Calculated properties

InGaZnO<sub>4</sub> quenched into the amorphous state at 3 K ps⁻¹, 11 O atoms (those within 4 Å of the defect) at an O vacancy (charge +2; the missing O was bonded to 3 In; nearest metals In at 2.3 Å, In at 2.6 Å, In at 2.7 Å, Ga at 2.8 Å and Ga at 3.1 Å) / DFT (r2SCAN) (remark: not checked against measurements; a learned potential made the glass; without the cell's charged background, about 0.2 eV higher per unit of positive charge) / average initial-state O 1s core-level binding energy shift relative to the same atoms in the defect-free structure: 0.31 eV